Calculated properties

We ran MVS on a (1 1 0) slab of CrPd$_{4}$ (I4/m) (slab thickness = 8.6 Å) (remark: not the ground state) and found that its density of states within about 0.2 eV of the Fermi level is 1.278 states/eV per atom, its spin polarisation near the Fermi level is 76.36 % and its largest spin moment on one atom is 3.606 μB.

We ran r2SCAN+SOC on a (10$\bar{1}$0) slab of silver fluoride (AgF) (P6$_{3}$/mmc) (slab thickness = 13.2 Å) and found that its density of states within about 0.2 eV of the Fermi level is 0.088 states/eV per atom.